DFT results

When a Ga atom (neighbours O at 1.81, 1.87 and 1.89 Å; nearest metal Zn at 3.01 Å; 1.7 Å from the defect) with the most spin in its sphere at an O vacancy (charge +1; the missing O was bonded to 2 Ga and 1 Zn; nearest metals Ga at 1.7 Å, Ga at 1.8 Å, Zn at 3.3 Å, Ga at 3.9 Å and In at 3.9 Å) in amorphous InGaZnO4 with a low mass density of 5.24 g cm⁻³ is calculated with r²SCAN (remark: not checked against measurements; a learned potential made the glass; this method's Ga and In couplings were 30 to 70% too small in two measured radicals; the isotropic part lacks core polarization; this form is never the stable one in HSE06), the isotropic ⁶⁹Ga hyperfine coupling is 1837 MHz, the principal ⁶⁹Ga hyperfine value (smallest in size) is 1771 MHz, the principal ⁶⁹Ga hyperfine value (middle in size) is 1772 MHz and the principal ⁶⁹Ga hyperfine value (largest in size) is 1967 MHz.
When a Ga atom (neighbours O at 1.84, 1.86, 1.96 and 1.99 Å; nearest metal Zn at 2.58 Å; 1.98 Å from the defect) at an O vacancy (charge +1; the missing O was bonded to 1 Ga and 2 Zn; nearest metals Zn at 1.5 Å, Ga at 2.0 Å, Zn at 2.8 Å, Ga at 3.0 Å and Zn at 3.1 Å) in amorphous Ga-Zn mixed oxide with a molar Ga-to-Zn ratio of 2:1 is calculated with HSE06 on r2SCAN geometries (remark: not checked against measurements; a learned potential made the glass; this method's Ga and In couplings were 30 to 70% too small in two measured radicals; the isotropic part lacks core polarization; this form is never the stable one in HSE06), the isotropic ⁶⁹Ga hyperfine coupling is 712 MHz, the principal ⁶⁹Ga hyperfine value (smallest in size) is 660 MHz, the principal ⁶⁹Ga hyperfine value (middle in size) is 661 MHz and the principal ⁶⁹Ga hyperfine value (largest in size) is 815 MHz.
When a Ga atom (neighbours O at 1.83, 1.87, 1.91 and 1.97 Å; nearest metal Zn at 3.14 Å; 4.42 Å from the defect) at an O vacancy (charge +1; the missing O was bonded to 2 Ga and 1 Zn; nearest metals Ga at 1.7 Å, Ga at 1.7 Å, Zn at 2.0 Å, Zn at 3.1 Å and Zn at 3.5 Å) in non-crystalline In–Ga–Zn oxide with [In]:[Ga]:[Zn] = 1:3:6 is calculated with LAK on r2SCAN geometries (remark: not checked against measurements; a learned potential made the glass; the isotropic part lacks core polarization; this form is never the stable one in HSE06), the isotropic ⁶⁹Ga hyperfine coupling is 144 MHz, the principal ⁶⁹Ga hyperfine value (smallest in size) is 139 MHz, the principal ⁶⁹Ga hyperfine value (middle in size) is 139 MHz and the principal ⁶⁹Ga hyperfine value (largest in size) is 154 MHz.
We ran HSE06 on r2SCAN geometries on a Ga atom (neighbours O at 1.82, 1.85, 1.88 and 1.88 Å; nearest metal Ga at 2.87 Å; 4.81 Å from the defect) at interstitial H (charge 0; as a hydroxyl; nearest metals Ga at 2.1 Å, Ga at 2.4 Å, Ga at 2.6 Å, Ga at 2.9 Å and Ga at 3.4 Å) in amorphous form of Ga2O3 (remark: not checked against measurements; a learned potential made the glass; this method's Ga and In couplings were 30 to 70% too small in two measured radicals; the isotropic part lacks core polarization; this form is never the stable one in HSE06) and found that its isotropic ⁶⁹Ga hyperfine coupling is 39.1 MHz, its principal ⁶⁹Ga hyperfine value (smallest in size) is 36.0 MHz, its principal ⁶⁹Ga hyperfine value (middle in size) is 36.2 MHz and its principal ⁶⁹Ga hyperfine value (largest in size) is 45.1 MHz.
We ran HSE06 on r2SCAN geometries on a Ga atom (neighbours O at 1.81, 1.81 and 1.83 Å; nearest metal Ga at 3.04 Å; 1.98 Å from the defect) with the most spin in its sphere at an O vacancy (charge +1; the missing O was bonded to 2 In and 1 Ga; nearest metals Ga at 2.0 Å, In at 2.1 Å, In at 2.2 Å, Ga at 3.7 Å and In at 3.7 Å) in amorphous In-Ga mixed oxide with a molar In-to-Ga ratio of 1:1 (remark: not checked against measurements; a learned potential made the glass; this method's Ga and In couplings were 30 to 70% too small in two measured radicals; the isotropic part lacks core polarization; this form is never the stable one in HSE06) and found that its isotropic ⁶⁹Ga hyperfine coupling is 686 MHz, its principal ⁶⁹Ga hyperfine value (smallest in size) is 649 MHz, its principal ⁶⁹Ga hyperfine value (middle in size) is 651 MHz and its principal ⁶⁹Ga hyperfine value (largest in size) is 760 MHz.
When a Ga atom (neighbours O at 1.81, 1.82, 1.83 and 1.92 Å; nearest metal Ga at 2.87 Å; 3.07 Å from the defect) at an O vacancy (charge +1; the missing O was bonded to 2 Ga and 1 Zn; nearest metals Ga at 1.9 Å, Ga at 1.9 Å, Zn at 2.6 Å, Ga at 3.1 Å and Ga at 3.3 Å) in amorphous Ga-Zn mixed oxide with a molar Ga-to-Zn ratio of 5:1 is calculated with r²SCAN (remark: not checked against measurements; a learned potential made the glass; this method's Ga and In couplings were 30 to 70% too small in two measured radicals; the isotropic part lacks core polarization; this form is never the stable one in HSE06), the isotropic ⁶⁹Ga hyperfine coupling is -33.5 MHz, the principal ⁶⁹Ga hyperfine value (smallest in size) is -32.7 MHz, the principal ⁶⁹Ga hyperfine value (middle in size) is -33.2 MHz and the principal ⁶⁹Ga hyperfine value (largest in size) is -34.5 MHz.
We ran LAK on r2SCAN geometries on a Ga atom (neighbours O at 1.81, 1.83, 1.85 and 1.86 Å; nearest metal Zn at 3.05 Å; 4.11 Å from the defect) at an O vacancy (charge +1; the missing O was bonded to 2 Ga and 1 Zn; nearest metals Ga at 1.9 Å, Zn at 2.2 Å, Ga at 2.9 Å, Ga at 3.0 Å and Ga at 3.6 Å) in amorphous Ga-Zn oxide (Ga:Zn = 1:1) (remark: not checked against measurements; a learned potential made the glass; the isotropic part lacks core polarization; this form is never the stable one in HSE06) and found that its isotropic ⁶⁹Ga hyperfine coupling is -28.1 MHz, its principal ⁶⁹Ga hyperfine value (smallest in size) is -27.0 MHz, its principal ⁶⁹Ga hyperfine value (middle in size) is -28.5 MHz and its principal ⁶⁹Ga hyperfine value (largest in size) is -28.7 MHz.
When the metal with the most spin at an O vacancy holding one H (charge 0; with one electron trapped on metals) in non-crystalline In–Ga–Zn oxide with [In]:[Ga]:[Zn] = 1:3:2 is calculated with HSE06 on r2SCAN geometries (remark: not checked against measurements; a learned potential made the glass; this method's Ga and In couplings were 30 to 70% too small in two measured radicals; the isotropic part lacks core polarization; such forms are almost never the stable ones; some sites may ionize in a larger cell), the isotropic ⁶⁹Ga hyperfine coupling (mean over 14 sites where that is Ga) is 2094 MHz, the isotropic ⁶⁹Ga hyperfine coupling (lowest of 14 sites where that is Ga) is 1063 MHz, the isotropic ⁶⁹Ga hyperfine coupling (highest of 14 sites where that is Ga) is 3691 MHz and the scatter (1σ) of the isotropic ⁶⁹Ga hyperfine coupling (over 14 sites where that is Ga) is 716 MHz.
We ran HSE06 on r2SCAN geometries on a Ga atom (neighbours O at 1.87, 1.87, 1.88 and 1.96 Å; nearest metal Ga at 2.92 Å; 3.53 Å from the defect) at an O vacancy holding one H (charge 0; as H on metal; the missing O was bonded to 3 Ga; nearest metals Ga at 1.7 Å, Ga at 1.8 Å, Ga at 2.2 Å, Ga at 3.4 Å and Ga at 3.5 Å) in amorphous In-Ga mixed oxide with a molar In-to-Ga ratio of 1:5 (remark: not checked against measurements; a learned potential made the glass; it may ionize in a larger cell; this method's Ga and In couplings were 30 to 70% too small in two measured radicals; the isotropic part lacks core polarization; this form is never the stable one in HSE06) and found that its isotropic ⁶⁹Ga hyperfine coupling is 633 MHz, its principal ⁶⁹Ga hyperfine value (smallest in size) is 608 MHz, its principal ⁶⁹Ga hyperfine value (middle in size) is 611 MHz and its principal ⁶⁹Ga hyperfine value (largest in size) is 681 MHz.
When a Ga atom (neighbours O at 1.80, 1.80 and 1.87 Å; nearest metal In at 2.99 Å; 2.08 Å from the defect) at an O vacancy (charge +1; the missing O was bonded to 1 In and 2 Ga; nearest metals Ga at 1.8 Å, Ga at 2.1 Å, In at 2.6 Å, Ga at 3.3 Å and Zn at 3.6 Å) in amorphous In-Ga-Zn oxide (In:Ga:Zn = 3:2:1) is calculated with LAK on r2SCAN geometries (remark: not checked against measurements; a learned potential made the glass; it may ionize in a larger cell; the isotropic part lacks core polarization; this form is never the stable one in HSE06), the isotropic ⁶⁹Ga hyperfine coupling is 335 MHz, the principal ⁶⁹Ga hyperfine value (smallest in size) is 314 MHz, the principal ⁶⁹Ga hyperfine value (middle in size) is 316 MHz and the principal ⁶⁹Ga hyperfine value (largest in size) is 375 MHz.
When a Ga atom (neighbours O at 1.89, 1.90 and 1.93 Å; nearest metal Ga at 2.88 Å; 1.68 Å from the defect) with the most spin in its sphere at an O vacancy (charge +1; the missing O was bonded to 2 Ga and 1 Zn; nearest metals Ga at 1.7 Å, Zn at 2.0 Å, Ga at 2.6 Å, Zn at 3.4 Å and Ga at 3.5 Å) in non-crystalline In–Ga–Zn oxide with [In]:[Ga]:[Zn] = 1:2:1 is calculated with LAK on r2SCAN geometries (remark: not checked against measurements; a learned potential made the glass; the isotropic part lacks core polarization; this form is never the stable one in HSE06), the isotropic ⁶⁹Ga hyperfine coupling is 3499 MHz, the principal ⁶⁹Ga hyperfine value (smallest in size) is 3414 MHz, the principal ⁶⁹Ga hyperfine value (middle in size) is 3415 MHz and the principal ⁶⁹Ga hyperfine value (largest in size) is 3668 MHz.
When a Ga atom (neighbours O at 1.81, 1.84, 1.90 and 1.95 Å; nearest metal Zn at 2.79 Å; 4.5 Å from the defect) at an O vacancy holding one H (charge 0; as H on metal; the missing O was bonded to 1 Ga and 3 Zn; nearest metals Ga at 1.8 Å, Zn at 2.1 Å, Zn at 2.2 Å, Zn at 3.0 Å and Ga at 3.3 Å) in amorphous Ga-Zn mixed oxide with a molar Ga-to-Zn ratio of 1:2 is calculated with r²SCAN (remark: not checked against measurements; a learned potential made the glass; this method's Ga and In couplings were 30 to 70% too small in two measured radicals; the isotropic part lacks core polarization; this form is never the stable one in HSE06), the isotropic ⁶⁹Ga hyperfine coupling is 48.1 MHz, the principal ⁶⁹Ga hyperfine value (smallest in size) is 46.4 MHz, the principal ⁶⁹Ga hyperfine value (middle in size) is 46.7 MHz and the principal ⁶⁹Ga hyperfine value (largest in size) is 51.1 MHz.
When a Ga atom (neighbours O at 1.85, 1.85 and 1.86 Å; nearest metal Ga at 3.10 Å; 1.73 Å from the defect) with the most spin in its sphere at an O vacancy (charge +1; the missing O was bonded to 1 In, 1 Ga and 2 Zn; nearest metals Ga at 1.7 Å, Zn at 2.2 Å, In at 2.4 Å, Zn at 2.9 Å and Ga at 3.2 Å) in non-crystalline In–Ga–Zn oxide with [In]:[Ga]:[Zn] = 1:1:2 is calculated with HSE06 on r2SCAN geometries (remark: not checked against measurements; a learned potential made the glass; this method's Ga and In couplings were 30 to 70% too small in two measured radicals; the isotropic part lacks core polarization; this form is never the stable one in HSE06), the isotropic ⁶⁹Ga hyperfine coupling is 1589 MHz, the principal ⁶⁹Ga hyperfine value (smallest in size) is 1519 MHz, the principal ⁶⁹Ga hyperfine value (middle in size) is 1520 MHz and the principal ⁶⁹Ga hyperfine value (largest in size) is 1728 MHz.
We ran r²SCAN on a Ga atom (neighbours O at 1.91, 1.93, 2.03 and 2.04 Å; H at 1.75 Å; nearest metal In at 2.95 Å; 1.58 Å from the defect) at an O vacancy holding one H (charge 0; as H on metal; the missing O was bonded to 2 In and 1 Ga; nearest metals Ga at 1.6 Å, In at 1.8 Å, In at 3.2 Å, Ga at 3.2 Å and Zn at 3.5 Å) in amorphous In-Ga-Zn oxide (In:Ga:Zn = 2:1:2) (remark: not checked against measurements; a learned potential made the glass; this method's Ga and In couplings were 30 to 70% too small in two measured radicals; the isotropic part lacks core polarization; this form is never the stable one in HSE06) and found that its isotropic ⁶⁹Ga hyperfine coupling is -64.0 MHz, its principal ⁶⁹Ga hyperfine value (smallest in size) is -38.0 MHz, its principal ⁶⁹Ga hyperfine value (middle in size) is -76.0 MHz and its principal ⁶⁹Ga hyperfine value (largest in size) is -77.0 MHz.